ωB97M-V//r2SCAN+rVV10 run on SiCl₄ adsorbate on a fluorinated m-ZrO₂(-111) slab, 18.0 F atoms/nm², coverage 0.75 per nm², intact (remark: not checked against measurements; the surface is metastable, as it has a lower form) finished: adsorption energy (negative if bound) = -0.50 eV
RPBE//rev-vdW-DF2 run on PF3 adsorbed on Al/Ni-terminated NiAl(110) precovered with 4.9 Al(CH3) per nm², 1.64 nm² cell (remark: the same calculation in rev-vdW-DF2 missed its lab check on clean surfaces) finished: adsorption energy (negative if bound) = -0.26 eV
vdW-DF2 run on COS adsorbed on bare CoSi2(111), ending in a Si-Co-Si trilayer, coverage 0.91 per nm², intact (remark: not checked against measurements; at best metastable, as a reacted form is lower in r2SCAN+rVV10) finished: adsorption energy (negative if bound) = -0.05 eV
r2SCAN+rVV10 run on octafluorocyclobutane adsorbed on α-quartz SiO2(0001) with 9.7 geminal silanols per nm², coverage 0.70 per nm², intact (remark: this method missed its lab check) finished: adsorption energy (negative if bound) = -0.37 eV
RPBE-D3//r2SCAN+rVV10 run on C₂H₄ adsorbate on the clean (110) face of rutile-structured SnO₂, coverage 0.78 per nm², intact (remark: depends on the slab's thickness) finished: adsorption energy (negative if bound) = -1.21 eV
RPA@PBEsol//r2SCAN+rVV10 run on SiCl₄ at the OH-terminated Si(111) surface, one OH per topmost Si, coverage 0.87 per nm², intact (remark: not checked against measurements; an idealized termination) finished: adsorption energy (negative if bound) = -0.25 eV
r2SCAN+rVV10//rev-vdW-DF2 run on CH3NCCH2 adsorbed on Al/Sc-terminated Al3Sc(111) (remark: the same calculation in rev-vdW-DF2 missed its lab check) finished: adsorption energy (negative if bound) = -2.73 eV, formation energy (against CH4(g), NH3(g) and H2(g)) = 2.96 eV
HSE06-D3//r2SCAN+rVV10 run on HNMe2 adsorbed on hydroxylated anatase TiO2(001), with 4.7 terminal OH per nm², coverage 0.78 per nm², intact (remark: not checked against measurements; the real surface's reconstruction is left out; at best metastable, as a reacted form is lower in r2SCAN+rVV10) finished: adsorption energy (negative if bound) = -1.17 eV